Calculated properties

| Formula | Case | Theory | Remark | Result |
|---|---|---|---|---|
| N vacancy with added F near the interface of Si<sub>3</sub>N<sub>4</sub> on the polar faces of Al<sub>0.25</sub>Ga<sub>0.75</sub>N | 3.9 Å into the Al0.25Ga0.75N from interface 1, the metal face, (0001), of Al0.25Ga0.75N against Si3N4 | TASK | one site in one model; a metastable level in HSE06; the same calculation in HSE06 missed its lab check | thermodynamic charge transition level ε(+2/+1) referenced to the Al<sub>0.25</sub>Ga<sub>0.75</sub>N valence band maximum 2.62 eV; thermodynamic charge transition level ε(+1/0) referenced to the Al<sub>0.25</sub>Ga<sub>0.75</sub>N valence band maximum 2.15 eV |
| Ga_Si defect near the interface of SiO<sub>2</sub> with the polar faces of Al<sub>0.25</sub>Ga<sub>0.75</sub>N | 5.8 Å into the amorphous SiO2 from interface 2, the N face, (000-1), of Al0.25Ga0.75N against SiO2, at a site bonded to 4 O | HISS | one site in one model; a metastable level in HSE06; includes a wider rearrangement of the stack; involves a charge at which the stack's own anions bond to each other; not converged with the cell's size; the same calculation in HSE06 missed its lab check | thermodynamic charge transition level ε(+2/0) referenced to the Al<sub>0.25</sub>Ga<sub>0.75</sub>N valence band maximum 1.11 eV |
| V_N near the Al<sub>2</sub>O<sub>3</sub>/Al<sub>0.25</sub>Ga<sub>0.75</sub>N(0001) interface | 1.5 Å into the Al0.25Ga0.75N from interface 1, the Ga face, (0001), of Al0.25Ga0.75N against Al2O3 | TASK | one site in one model; a metastable level in HSE06; the defect moves or rebonds away from this site; includes a wider rearrangement of the stack; an unsure charge correction; the same calculation in HSE06 missed its lab check | thermodynamic charge transition level ε(+3/+2) referenced to the Al<sub>0.25</sub>Ga<sub>0.75</sub>N valence band maximum 2.81 eV; thermodynamic charge transition level ε(+2/+1) referenced to the Al<sub>0.25</sub>Ga<sub>0.75</sub>N valence band maximum 1.06 eV |